Calculated properties

| formula | symmetry | system | measured | functional | remark | result |
|---|---|---|---|---|---|---|
| CoPd7Ga4 | Pm | - | - | r2SCAN | - | volume 14.3 Å³ per atom |
| PdCuC | P-3 | - | - | r2SCAN | - | ΔH_f -0.04 eV atom⁻¹ |
| SiN2O7 | P-1 | - | - | r2SCAN+rVV10 | the magnetic order is undecided | magnetic moment per atom 0.05 μB/atom |
| Na4WSe4S | Pna2_1 | - | - | r2SCAN | - | volumetric mass density 3.78 g cm⁻³; formation energy with respect to competing phases 40 meV per atom; atomisation energy per atom 3.50 eV atom⁻¹ |
| SrMn3HfN5 | Cmc21 | - | - | r2SCAN | - | ΔH_f -0.79 eV atom⁻¹ |
| C5H4 | I-42m | - | - | r2SCAN+rVV10 | - | volumetric mass density 1.95 g cm⁻³; formation energy with respect to competing phases 72 meV per atom; atomisation energy per atom 5.39 eV atom⁻¹ |
| TaPtCu | Pnma | - | - | r2SCAN | - | ΔH_f -0.43 eV atom⁻¹ |
| V6(PO4)4(OH)3F | P1 | - | - | r2SCAN+U | - | largest atom-resolved magnetic moment 2.21 μ_B; saturation magnetisation μ_0M_s 0.00 T; energy of the lowest non-ferromagnetic order relative to the ferromagnetic state -23 meV per magnetic atom |
| Cs2Mg2Be3F12 | P2_13 | - | - | r2SCAN | - | G 35 GPa; Young's modulus E 86 GPa |
| AlNb2O6 | P4_2/mnm | - | - | r2SCAN | - | volumetric mass density 5.31 g cm⁻³; formation energy with respect to competing phases 29 meV per atom; atomisation energy per atom 6.68 eV atom⁻¹ |
| Au2RuTe3 | C2/c | spin-unpolarized | - | r2SCAN+rVV10 | - | volume 22.7 Å³ per atom |
| Mo2SiO5 | C2/m | spin-unpolarized | - | r2SCAN | - | ΔH_f -2.22 eV atom⁻¹ |
| NbNiSi | Cmcm | - | - | the RPA on the bulk modulus (on r2SCAN's orbitals) | - | bulk modulus K calculated within the RPA 216 GPa |
| ZnGaSi2P4 | P2_1/m | - | - | r2SCAN+rVV10 | - | ΔH_f -0.29 eV atom⁻¹ |
| CaCuSnS2 | Pm | - | - | r2SCAN | - | magnetic moment per atom 0.00 μB/atom |
| TcCoSi2 | Ibam | no spin | - | r2SCAN | - | volumetric mass density 7.41 g cm⁻³; atomisation energy per atom 5.44 eV atom⁻¹; density of states at the Fermi energy 0.53 per eV per atom |
| K10MgSc8GeS20 | P2/m | - | - | HSE06 | - | magnetic moment per atom 0.00 μB/atom |
| AgTaS3 | Cmcm | - | - | r2SCAN | - | magnetic moment per atom 0.00 μB/atom |
| CrSe | P4/nmm | - | - | HSE06 | - | computed bandgap 0.96 eV |
| Pt3CTe | Pc | - | - | r2SCAN+rVV10 | - | volumetric mass density 13.46 g cm⁻³; formation energy with respect to competing phases 73 meV per atom; atomisation energy per atom 5.79 eV atom⁻¹; density of states at the Fermi energy 0.75 per eV per atom |
| Co3Ga2 | P4/mmm | - | - | r2SCAN+rVV10 | - | computed bandgap 0.00 eV |
| Ga8PbAs6Te(331) surface | F-43m | - | - | r2SCAN | - | surface energy σ 0.62 J/m2 |
| ScF3 | P-62c | - | ScF3 (Pm-3m): formation enthalpy = -389.4 kcal/mol (298 K) | r2SCAN | - | ΔH_f -4.12 eV atom⁻¹ |
| Sr2Be3Sc2B2O11 | I-4m2 | - | - | HSE06 | - | computed lowest direct bandgap 5.78 eV |